DFT results

According to r2SCAN ΔSCF, Hf on Y's site next to interstitial O in cubic Y2O3 (Ia-3) (charge +1, on the Y site with 6 O at 2.25 to 2.33 Å, atom: Hf with 7 O at 2.10 to 2.19 Å, part of the defect) (remark: such values missed their lab check, which had only other elements; the frozen core may make Hf's shifts 10 to 20% too large) has a ΔEB(Hf 4f) relative to Hf_Y (q = +1) of -0.10 eV, an initial-state contribution to the Hf 4f core-level shift relative to substitutional Hf on the Y site in charge state +1 of -0.09 eV and a final-state contribution to the Hf 4f core-level shift relative to Hf on the Y site in charge state +1 of -0.01 eV. At the PBEsol ΔSCF on HSE06 geometries level, a Hf atom (bonded to 6 O at 1.97 to 2.20 Å; 4.9 Å into the amorphous HfO2 from the SiO2/HfO2 interface nearest the channel's upper face) in a stack of HfO2/SiO2/Si(001) (remark: atoms' shifts narrowly missed their lab check; one small model of the interface; a final state kept from drawing electrons into an empty level; the frozen core made Hf's shifts 21% too large in test molecules) shows a hafnium 4f binding energy minus its average over the interior of the amorphous HfO2 layer of 0.05 eV, an initial-state component of the hafnium 4f chemical shift from the mean peak position inside the amorphous HfO2 of 0.06 eV and a final-state (relaxation) component of the Hf 4f chemical shift referenced to the mean peak position inside the amorphous HfO2 of -0.01 eV. At the PBEsol ΔSCF on r2SCAN geometries level, a Hf atom (bonded to 7 O at 2.02 to 2.55 Å and 1 Cl at 2.63 Å; bonded to the added Cl; 3.1 Å into the amorphous HfO2 from the electrode's outer plane) at Cl on O's site (1.9 Å into the amorphous HfO2 from the electrode's outer plane) in a stack of amorphous HfO2 sandwiched between Ti3AlC(001) electrodes (remark: atoms' shifts narrowly missed their lab check; one small model of the interface; the stack's own moments are left out; without the defect, a final state screened by an electron from the metal, up to 1 eV under the poorly screened one; a final state screened by an electron from the metal, up to 1 eV under the poorly screened one; the frozen core made Hf's shifts 21% too large in test molecules) shows a Hf 4f core-level shift relative to the same atom in the defect-free structure of 0.20 eV, a contribution of initial-state effects to the hafnium 4f XPS shift compared with the same atom without the defect of 0.25 eV and a ΔEB^final(Hf 4f), screening term only, vs. the same atom without the defect of -0.05 eV. According to PBEsol ΔSCF on r2SCAN geometries, the tin–sulfur complex (Sn_{Hf}–S_{O}) in monoclinic HfO2 (charge -2, on the O site with 3 Hf at 2.04 to 2.14 Å, atom: Hf with 6 O at 2.08 to 2.29 Å and 1 S at 2.38 Å, 2.4 Å from the defect) (remark: such values missed their lab check, which had only other elements; the frozen core may make Hf's shifts 10 to 20% too large) has a Hf 4f binding energy shift with respect to the pristine bulk of -0.76 eV. At the PBEsol ΔSCF on r2SCAN geometries level, a Hf atom (bonded to 5 O at 2.03 to 2.27 Å and 1 N at 2.05 Å; bonded to the added N; 3.0 Å into the monoclinic HfO2(010) from the electrode's outer plane) at N on O's site (1.5 Å into the monoclinic HfO2(010) from the electrode's outer plane) in a stack of monoclinic HfO2(010) between TiN(001) electrodes with 7.5 more O per nm² (remark: atoms' shifts narrowly missed their lab check; one small model of the interface; includes a wider rearrangement of the stack; the shift's zero is unsure by a few tenths of an eV; the frozen core made Hf's shifts 21% too large in test molecules) shows a binding-energy shift of the Hf 4f photoelectron line from its mean position in defect-free m-HfO2(010) at 3–5.5 Å from the metal of -0.38 eV, an initial-state binding-energy shift ΔE_init of Hf 4f w.r.t. the site average in pristine m-HfO2(010) at a distance of 3 to 5.5 Å from the metal of -0.17 eV and a final-state relaxation contribution to the Hf 4f binding energy shift relative to the average for atoms 3 to 5.5 Å from the metal in pristine monoclinic HfO2(010) of -0.21 eV. At the HSE06 ΔSCF on r2SCAN geometries level, the titanium–hafnium complex (Ti_{Zr}–Hf_{Zr}) in monoclinic ZrO2 (P21/c) (charge 0, atom: Hf with 7 O at 2.06 to 2.24 Å, part of the defect) (remark: such values missed their lab check, which had only other elements; the frozen core may make Hf's shifts 10 to 20% too large) shows a ΔEB(Hf 4f) relative to Hf_Zr (q = 0) of -0.05 eV. At the PBEsol ΔSCF on HSE06 geometries level, a Hf atom (bonded to 6 O at 2.04 to 2.17 Å; 2.1 Å from the defect's centre; 1.6 Å into the monoclinic HfO2 from the interface) at an O vacancy (charge +2; 3.4 Å into the monoclinic HfO2 from the interface) in a stack of monoclinic HfO2(001) on amorphous SiO2 (remark: atoms' shifts narrowly missed their lab check; one small model of the interface; atoms move off their sites; the defect has rebonded away from its first site; the frozen core made Hf's shifts 21% too large in test molecules) shows a Hf 4f BE shift vs. the mean BE inside defect-free m-HfO2 of 0.93 eV, an initial-state contribution to the Hf 4f core-level shift relative to the average line inside defect-free monoclinic HfO2 of 0.85 eV and a total minus initial-state Hf 4f binding-energy shift, both referenced to the average inside monoclinic HfO2 without the defect of 0.08 eV. According to HSE06 ΔSCF, a Hf atom (bonded to 8 O at 2.00 to 2.60 Å; 3.4 Å from the defect's centre; 3.0 Å into the amorphous HfO2 from the interface) at an O vacancy with added N (charge +5; 0.3 Å into the amorphous HfO2 from the interface) in a stack of amorphous HfO2 film on amorphous InGa3Zn2O8 (remark: atoms' shifts narrowly missed their lab check; one small model of the interface; includes a wider rearrangement of the stack; atoms move off their sites; the frozen core made Hf's shifts 21% too large in test molecules) has a Hf 4f core-level shift relative to the same atom in the defect-free structure of 0.64 eV.